First-principles data

Task: estimate the r2SCAN with HSE06 band edges result for Au3Cu on InGaAs2(001) (remark: this method failed its lab check).
Answer: n-type SBH 0.08 eV and p-type SBH 0.43 eV

Q: What does r2SCAN with HSE06 band edges give for a RhSi contact on GaN (10-10) (remark: this method failed its lab check)?
A: The n-type SBH is 1.02 eV and the p-type SBH is 2.13 eV.

Q: What does r2SCAN+rVV10 with HSE06 band edges give for Mo (110)/SrMg2Sb2 (0001) (remark: this method failed a lab check: a barrier's change between two metals on one substrate)?
A: The n-type SBH is 0.11 eV and the p-type SBH is 1.18 eV.

Q: What does r2SCAN+rVV10 with HSE06 band edges give for RuO2 (100)/BaBiO3 (111) (remark: this method failed a lab check: a barrier's change between two metals on one substrate)?
A: The n-type SBH is 0.21 eV and the p-type SBH is 0.38 eV.

Task: estimate the r2SCAN+rVV10 with HSE06 band edges result for Mo(110) on CdF2(111) (fluorite structure).
Answer: n-type SBH 0.17 eV

Q: What does r2SCAN with HSE06 band edges give for a PdAs2 contact on 6H-SiC (000-1) (remark: this method failed its lab check)?
A: The n-type SBH is 1.02 eV and the p-type SBH is 1.89 eV.

Q: What does r2SCAN with HSE06 band edges give for a ZrNi contact on 6H-SiC (0001) (remark: this method failed its lab check)?
A: The n-type SBH is 0.78 eV and the p-type SBH is 2.13 eV.

Task: estimate the r2SCAN+rVV10 with HSE06 band edges result for P63/mmc Zr(10-10) on Pnma Ca2GeO4(100) (remark: this method failed a lab check: a barrier's change between two metals on one substrate).
Answer: n-type SBH 0.70 eV and p-type SBH 4.76 eV